Computed values

Crystal; Symmetry; Case; Functional; Mean atomic volume [Å³/atom]
hexagonal KPb2PI2; P-6m2; at 2 gigapascals; PET-MAD-S 1.6 (machine-learned potential); 32.7